Computed values

r2SCAN+D3(BJ) run on Al5Ga3As4P4 [R3m, #160] (remark: doubtful: it includes the strain energy of another functional's geometry) finished: formation energy from the elements = -0.59 eV/atom
LC-ωPBE run on BiSrBaSbO6 [R3, #146] (remark: without LO-TO splitting) finished: top zone-centre optical mode = 756 1/cm